Al(CH3)Cl2* dissociation to Al(CH3)Cl* + Cl* on the (110) face of Al-terminated D0₂₃ (ZrAl3-type) ZrAl3
functional: harmonic transition-state theory on rev-vdW-DF2
remark: this method missed its lab check on barriers
log10 k_fwd (s⁻¹) at 200 °C: 11.5
log10 k_fwd (s⁻¹) at 300 °C: 11.7
log10 k_fwd (s⁻¹) at 400 °C: 11.9
common logarithm of the rate constant of the back reaction in s⁻¹ per site, at 300 °C and unit coverages: 11.4
common logarithm of the reaction probability per molecule striking the surface from the gas at 300 °C: 0.0

Ir(C2H4)2* dissociation into Ir(C2H4)* and C2H4* on Ir(100)
functional: harmonic transition-state theory on optB88-vdW//rev-vdW-DF2
remark: the same calculation in rev-vdW-DF2 missed its lab check on barriers; a bond is so stretched that an adsorbate may be little more than its pieces
log10 k_fwd (s⁻¹) at 200 °C: 10.9
log10 k_fwd (s⁻¹) at 300 °C: 11.2
log10 k_fwd (s⁻¹) at 400 °C: 11.4

reaction Ru(PhEt)(chd)* + O* → Ru(cyclo[C(CH2CH2)CHCHCHCHCH])(chd)* + OH* on Ru(10-15) precovered with 5.9 O per nm², 1.69 nm² cell, PhEt: ethylbenzene, chd: 1,3-cyclohexadiene
functional: harmonic transition-state theory on rev-vdW-DF2
remark: this method missed its lab check on clean surfaces' barriers; a bond is so stretched that an adsorbate may be little more than its pieces; the layer rearranges into a higher form than its reference, and a lower one may exist; the barrier may be far too high, as the path may not begin at the reactant's lowest pose; the search may have missed a lower arrangement of the layer; may be too fast, as any rise to the separated fragments isn't counted
log10(kf/s⁻¹) at 200 °C, per site at unit coverages: -10.9
log10(kf/s⁻¹) at 300 °C, per site at unit coverages: -6.8
log10(kf/s⁻¹) at 400 °C, per site at unit coverages: -4.0

surface reaction CCO_ads → C2_ads + O_ads on Rh(211) with 3.7 × 10¹⁴ cm⁻² of preadsorbed CHC, 1.07 nm² cell
functional: harmonic transition-state theory on rev-vdW-DF2
remark: this method missed its lab check on clean surfaces' barriers; the barrier may be too high, as the path starts above the reactants' lowest state; the layer rearranges into a higher form than its reference, and a lower one may exist
log10 k_fwd (s⁻¹) at 200 °C: -15.5
log10 k_fwd (s⁻¹) at 300 °C: -10.7
log10 k_fwd (s⁻¹) at 400 °C: -7.3
common logarithm of the rate constant of the back reaction in s⁻¹ per site, at 300 °C and unit coverages: -0.3

reaction Ru(acac)2(CO)2* → Ru(CH3C(O)CC(CH3)O)(acac)(CO)2* + H* on Al-terminated RuAl(100) precovered with 1.9 CH3CH(CH2)CH3 per nm², 1.61 nm² cell, acac: acetylacetonate
functional: harmonic transition-state theory on RPBE//rev-vdW-DF2
remark: may be too fast, as any rise to the separated fragments isn't counted
log10 k_fwd (s⁻¹) at 200 °C: 4.0
log10 k_fwd (s⁻¹) at 300 °C: 5.5
log10 k_fwd (s⁻¹) at 400 °C: 6.6

surface step MoI2* + H* → MoI* + HI* on the (111) face of molybdenum
functional: harmonic transition-state theory on r²SCAN+rVV10//rev-vdW-DF2
remark: the same calculation in rev-vdW-DF2 missed its lab check on barriers
log10(kf/s⁻¹) at 200 °C, per site at unit coverages: -16.0
log10(kf/s⁻¹) at 300 °C, per site at unit coverages: -10.9
log10(kf/s⁻¹) at 400 °C, per site at unit coverages: -7.3
common logarithm of the rate constant of the back reaction in s⁻¹ per site, at 300 °C and unit coverages: 12.0

NiSi(010) surface step NiF2(ad) → NiF(ad) + F(ad) (Ni/Si-terminated, cell edges b < a < c)
functional: harmonic transition-state theory on optB88-vdW//rev-vdW-DF2
remark: the same calculation in rev-vdW-DF2 missed its lab check on barriers
log10 k_fwd (s⁻¹) at 200 °C: 11.6
log10 k_fwd (s⁻¹) at 300 °C: 11.8
log10 k_fwd (s⁻¹) at 400 °C: 11.9
common logarithm of the rate constant of the back reaction in s⁻¹ per site, at 300 °C and unit coverages: -0.9